According to DFT (r2SCAN), AuMnSb (I-4m2) has a formation energy per atom of -0.21 eV/atom.
According to PBE+D3(BJ), Bi2SbTe3 (P3m1) has a formation energy per atom of -0.17 eV/atom.
At the PET-OMat-S (machine-learned potential) level, Ti3AlN (Pm-3m) shows a formation energy per atom of -0.98 eV/atom.
At the PET-MAD-S 1.6 (machine-learned potential) level, TiMo (Cmmm) shows a formation energy per atom of -0.10 eV/atom.
At the DFT-PBE level, IrNi2Si6 (P-3m1) shows a formation energy per atom of -0.39 eV/atom.
At the PET-OMat-S (machine-learned potential) level, NaP2BiSe6 (P21) shows a formation energy per atom of -0.35 eV/atom.
At the DFT-PBE level, Mn3Pt5SnSb (R-3m) shows a formation energy per atom of -0.27 eV/atom.
At the SevenNet-l3i5 (machine-learned potential) level, a 2D sheet of ordered ZrS1.5Se0.5 shows a formation energy per atom of -1.47 eV/atom.